Computed values

When an Au_Si-In_Si pair in Si (charge 0, spin 1, about C3v symmetry, nucleus: Si with 4 Si at 2.34 to 2.36 Å, 3.93 Å from the atom with the most spin, mean of 6 alike) is calculated with r2SCAN on HSE06 geometries (remark: the ground state is unsure), the net unpaired spin inside the atomic Voronoi polyhedron is 0.032 electrons.

When Rhᵢ in monoclinic HfO₂ (P2₁/c) (charge +2, spin 1/2, about Ci symmetry, nucleus: Hf with 7 O at 2.04 to 2.24 Å, 7.03 Å from the atom with the most spin, mean of 2 alike) is calculated with PBEsol on HSE06 geometries, the net unpaired spin inside the atomic Voronoi polyhedron is 0.001 electrons.

We ran r2SCAN on HSE06 geometries on Rh_Zn in ZnO (charge +1, spin 1, about C3v symmetry, nucleus: Rh with 5 O at 2.04 to 2.08 Å, part of the defect and with the most spin) and found that its net unpaired spin inside the atomic Voronoi polyhedron is 1.400 electrons.

When a B_Si-Liᵢ pair in α-quartz SiO₂ (P3₂21) (charge +1, spin 1/2, about C1 symmetry, nucleus: Si with 4 O at 1.60 to 1.63 Å, 3.45 Å from the atom with the most spin) is calculated with PBEsol on HSE06 geometries, the net unpaired spin inside the atomic Voronoi polyhedron is 0.000 electrons.

When Be on Ga's site next to a vacancy of As in zinc-blende GaAs (F-43m) (charge -1, spin 1/2, about Cs symmetry, nucleus: Ga with 4 As at 2.45 to 2.46 Å, 4.14 Å from the atom with the most spin) is calculated with r2SCAN on HSE06 geometries (remark: this charge is never the stable one), the net unpaired spin inside the atomic Voronoi polyhedron is 0.025 electrons.

When Ag_Si in 3C-SiC (3C polytype, charge -2, spin 1/2, about C3v symmetry, nucleus: Ag with 4 C at 2.15 to 2.16 Å, part of the defect, 2.16 Å from the atom with the most spin) is calculated with PBEsol on HSE06 geometries (remark: a mean over unlike nuclei or directions), the net unpaired spin inside the atomic Voronoi polyhedron is 0.170 electrons.

We ran PBEsol on HSE06 geometries on Cu_Ge in Ge (at the measured lattice, charge -2, spin 1/2, about Cs symmetry, nucleus: Cu with 4 Ge at 2.30 to 2.35 Å, part of the defect, 2.35 Å from the atom with the most spin) (remark: probably depends on the cell's size; sensitive to the k-mesh) and found that its net unpaired spin inside the atomic Voronoi polyhedron is 0.119 electrons.

When a B_Si-N_O pair in sinoite (Si₂N₂O) (charge +1, spin 1/2, about C1 symmetry, nucleus: Si with 1 O at 1.60 Å and 3 N at 1.70 to 1.81 Å, 2.68 Å from the atom with the most spin) is calculated with PBEsol on HSE06 geometries, the net unpaired spin inside the atomic Voronoi polyhedron is 0.020 electrons.